{"compound": "SrPd₂Ag", "space_group": "#166", "method": "DFT (r2SCAN)", "stiffness coefficient c11 [GPa]": 139, "stiffness coefficient c12 [GPa]": 70.1, "stiffness coefficient c13 [GPa]": 59.7, "stiffness coefficient c33 [GPa]": 155, "stiffness coefficient c44 [GPa]": 28.8, "stiffness coefficient c14 [GPa]": 7.0}
{"compound": "CaLa₃Ga₂", "space_group": "#26", "method": "DFT (r2SCAN)", "net magnetic moment μ [μB per atom]": 0.12}